DFT results

* TiO2 in Fd-3m, at 3 GPa: GFN1-xTB (tight binding) theoretical minimum direct energy gap 3.240 eV [experimental value: TiO2 (anatase, I41/amd) at ambient pressure: smallest direct gap 3.5 eV]